First-principles data

- ferroselite (iron diselenide), ε_biax = +2% in the (010) plane, all other strains zero: WC lowest ω_opt(Γ) (< 0 if imaginary) 145.4 cm-1
- Ca2CoWS6 [Fm-3m], at 8 GPa: AM05 net magnetic moment μ 0.1 Bohr magnetons per atom